Calculated properties

| Formula | Case | Functional | Remark | Result |
|---|---|---|---|---|
| cyclo-[C(C(CH2)2)CH(O)CHC(CH2)CHCH] on Ru(0001) | - | RPBE//rev-vdW-DF2 | the same calculation in rev-vdW-DF2 missed its lab check | formation energy (against CH4(g), H2O(g) and H2(g)) 11.62 eV |
| amorphous indium gallium oxide (1:2 In:Ga) with one O replaced by N | at an O site originally bonded to Ga at 1.85 Å, In at 2.12 Å, In at 2.19 Å, Ga at 2.21 Å, Fermi level at the conduction band minimum, against ½N2 and ½O2 | r²SCAN | a learned potential made the glass; not checked against measurements, and a related check on crystals missed; one site in one model | formation energy (charge +1) 5.51 eV; formation energy (charge -1) 3.10 eV |